According to r2SCAN on r2SCAN+rVV10 geometries, an O atom (bonded to C; one of 2 alike) of intact adsorbed W(CO)6 on bare, distorted (100) surface of cubic TaN (adsorbate coverage of 0.65 per nm²) (remark: the thin slab distorts; the surface is metastable, as it has a lower form; a lower magnetic state wasn't used; a charge-transfer final state, so the main line may lie higher) has a Bader charge on O in the core-hole state, including the charge of the hole of -0.73 e and an adsorbate's uptake of Bader electrons in response to core ionisation (overstates the charge transfer) of 0.88. At the PBEsol ΔSCF on HSE06 geometries level, an O atom (bonded to 2 Ge at 1.72 to 1.79 Å with an angle of 136°; 4.2 Å from the defect's centre; 1.5 Å into the amorphous GeO2 from the interface) at interstitial H (charge -1; 3.9 Å into the amorphous GeO2 from the interface) in a stack of GeO2/Ge(001) (remark: atoms' shifts narrowly missed their lab check; one small model of the interface; a bond of the stack has broken) shows an O 1s binding energy shift relative to the average inside the defect-free amorphous GeO2 of -0.95 eV, an O 1s initial-state shift with respect to the average binding energy in the interior of the amorphous GeO2 without the defect of -0.40 eV and a ΔBE(O 1s), final-state component, w.r.t. avg. BE inside defect-free a-GeO2 of -0.55 eV. At the r²SCAN level, Y migration by the vacancy mechanism in Mo3Al (Pm-3n) (on Mo's site, paired with a vacancy of Mo) (remark: not checked against measurements) shows a solute–vacancy binding enthalpy at 0 K (positive when the pair is bound) of 1.75 eV. According to PBEsol, a random distribution of Mg on the Al sublattice of Al (aluminum) (Fm-3m, No. 225) (concentration of 12.0 per 100 host sites) has an RMS atomic displacement from lattice sites of 0.04 Å and a maximum principal strain relative to the perfect crystal at equal volume, in any cell, ±2 percentage points of 0.3 %. At the HSE06 on r2SCAN geometries level, an O atom (bonded to 3 Ga; 2.60 Å from the defect) at interstitial H (charge +1; as a hydroxyl; nearest metals Ga at 2.3 Å, In at 2.6 Å, Ga at 2.7 Å, In at 2.9 Å and In at 2.9 Å) in amorphous In-Ga mixed oxide with a molar In-to-Ga ratio of 1:5 (remark: such values missed their lab check; a learned potential made the glass) shows an oxygen-17 quadrupolar coupling C_Q of 5.76 MHz. At the r2SCAN+rVV10 level, wurtzite GaN with Be on 25% of the cation sites and Zr on 25% of the cation sites (stress-free, one quasi-random Ga24Be12Zr12N48 cell) shows a mean Z*⊥(Ga), perpendicular to c of 2.71 e, a mean transverse (Born) effective charge Z*T of Ga for displacement and polarization along c of 2.83 e, a mean Z*⊥(Be), perpendicular to c of 1.91 e, a mean transverse (Born) effective charge Z*T of Be for displacement and polarization along c of 1.82 e, a mean Z*⊥(Zr), perpendicular to c of 4.00 e and a mean transverse (Born) effective charge Z*T of Zr for displacement and polarization along c of 4.69 e. At the HSE06 level, a nearest-neighbor As_N–Li_Ga pair in wurtzite gallium nitride (charge -1, spin 1/2, about C3v symmetry, nucleus: Ga with 4 N at 1.96 to 1.97 Å, 3.49 Å from the atom with the most spin) (remark: the isotropic part lacks core polarization) shows a ⁶⁹Ga isotropic hyperfine coupling of -2.85 MHz and an axial hyperfine coupling constant b of ⁶⁹Ga (with A∥ = a + 2b) of 0.30 MHz. According to r²SCAN, Mg at the Σ9 (221)[1-10] symmetric tilt grain boundary in fcc Ir (substituting for Ir 3.7 Å from the boundary plane, one solute atom per 0.89 nm²) (remark: this method missed its lab check) has an E_seg vs. substitutional solute in bulk Ir (E_seg < 0: segregation favored) of -0.24 eV. According to r2SCAN+rVV10//rev-vdW-DF2, the dissociation of adsorbed Rh(CH3C(O)CHC(CH2)O)(acac) into Rh(acac)* and CH3C(O)CHC(CH2)O* on Rh(100) (acac: acetylacetonate) (remark: this method puts whole depositions too far uphill) has a reaction energy for separately adsorbed reactants and products of -0.29 eV. At the r2SCAN-D4/SMD//B3LYP-D4 level, aqueous Si–Br bond cleavage in SiH3-Br by H2O with the assistance of HF (3 extra explicit H2O, [etchant] = 1 M, associative pathway) (remark: this method missed its lab check; the change with temperature is unreliable; another of the molecules may react from a side branch more easily; another path, with a much lower barrier, may be taken instead; rough, as its top isn't a saddle) shows a log10 of the Eyring rate constant per bond (s⁻¹) at 80 °C and 1 M etchant of 7.3. According to HSE06, interstitial O near the interface of amorphous Al2O3 on amorphous InGa3Zn2O8 (5.8 Å into the amorphous InGa3Zn2O8 from interface 1, bonded to 1 O at charge +2, bonded to 1 Ga + 2 In + 1 Zn at charge -2) (remark: one site in one model; this method missed its lab check) has a Fermi-contact term A_iso for O-17, atom of highest spin density, q = +2 of -44.0 MHz. At the r2SCAN+rVV10 level, a two-layer WSSe stack with atomic planes S, W, Se, Se, W, S from bottom to top, in the intermediate stacking halfway between AbA BcB and AbA CaC (biaxial strain of -2%, stacking sequence read from the bottom up, capital letters denote anions) (remark: not checked against measurements) shows an E − E(AbA BcB) of 11.61 meV per unit cell and a vertical distance between the nearest atomic planes of adjacent layers of 3.454 Å.